PBEsol ΔSCF on r²SCAN+rVV10 geometries run on amorphous HfO2 with 6.7 OH per nm², F atom (bonded to Ta, and to Hf of the surface; F-Ta 2.05 Å, F-surface Hf 2.15 Å) of intact adsorbed TaF5, coverage 0.84 per nm² (remark: not checked against measurements; one small patch, and a learned potential made the glass) finished: core-level F 1s binding-energy shift relative to F bonded to Ta in gaseous TaF5, a mean over 5 such atoms = -2.75 eV
PBEsol ΔSCF on r²SCAN geometries run on hexagonal La2O3 (P-3m1), F on O's site next to Y on La's site, charge +1, on the O site with 6 La at 2.73 Å, atom: F with 5 La at 2.76 to 2.85 Å, 1 Y at 2.86 Å and 6 O at 3.01 to 3.12 Å, part of the defect (remark: such values missed their lab check, which had only other elements) finished: F 1s BE shift referenced to the fluorine-on-oxygen defect with charge +1 = -0.12 eV
HSE06 ΔSCF on r²SCAN+rVV10 geometries run on (111) face of silicon in which each topmost atom carries one CH3, F atom (bonded to C of the surface) of reacted XeF2 (split into Xe (with no bond to the surface), CH3F (with CH3 from the slab, with no bond to the surface) and F (on Si)), surface coverage 0.87 nm⁻² (remark: not checked against measurements; other products may be lower) finished: F 1s BE shift (reference: F attached to Xe in XeF2 vapor) = 0.09 eV
r²SCAN ΔSCF on r²SCAN+rVV10 geometries run on bare β-Si3N4 (0001) surface, F atom (in F2S; bonded to S; F-S 1.54 Å) of reacted SF6 (split into F2S (on N) and 4 × F (on Si)), surface coverage 0.67 nm⁻² (remark: not checked against measurements; the surface is metastable, as it has a lower form; other products may be lower) finished: F 1s BE shift (reference: F attached to S in SF6 vapor) = -1.25 eV, ΔBE_initial(F 1s) vs. F bonded to S in SF6(g) = 0.50 eV, final-state term of ΔBE(F 1s) vs. gas-phase SF6 (reference F bonded to S) = -1.75 eV